DFT results

SbSeCl (#62) by r2SCAN meta-GGA => r2SCAN gap without the coupling 1.75 eV
rubidium thallium bismuth bromide RbTl₂BiBr₆ (#146) by r2SCAN meta-GGA => r2SCAN gap without the coupling 3.49 eV